Calculated properties

Nb$_5$Ga$_3$ (No. 140) / BEEF-vdW / near-Fermi-level density of states (DOS, window half-width ≈ 0.4 eV): 0.695 states/eV per atom
La$_2$RuIrP$_2$O$_2$ (No. 115), neutral P antisite on the Ir site (PIr), periodic cell with 32 atoms / PBEsol / near-Fermi-level density of states (DOS, window half-width ≈ 0.4 eV): 0.206 states/eV per atom
Pt$_3$Sn$_2$ (No. 63), neutral vacant Sn site (VSn) (8-fold site), periodic cell with 30 atoms / HSE06 / near-Fermi-level density of states (DOS, window half-width ≈ 0.4 eV): 0.322 states/eV per atom
Sc3IrO (Cmcm), neutral Sc vacancy (15-fold site), 30-atom cell / HSE06 / near-Fermi-level density of states (DOS, window half-width ≈ 0.4 eV): 0.475 states/eV per atom
Sn$_4$BiTe$_5$ (No. 166), neutral vacant Te site (VTe) (site 1 of 3), periodic cell with 30 atoms / PBEsol (remark: doubtful: it relaxed to a cell whose proportions differ from the given one's by over 8%) / near-Fermi-level density of states (DOS, window half-width ≈ 0.4 eV): 0.324 states/eV per atom
Cu$_2$InBi$_2$Se$_2$O$_4$ (No. 139) / HSE06 / near-Fermi-level density of states (DOS, window half-width ≈ 0.4 eV): 0.167 states/eV per atom
La2TiRh4Si3 (C222), Pb substituting for Si (4-fold site), 1 in 9 / rev-vdW-DF2 / near-Fermi-level density of states (DOS, window half-width ≈ 0.4 eV): 0.681 states/eV per atom
Cs2Cd2AsBi (P4mm), Ga substituting for Cd, 1 in 8 / vdW-DF-C09 / near-Fermi-level density of states (DOS, window half-width ≈ 0.4 eV): 0.116 states/eV per atom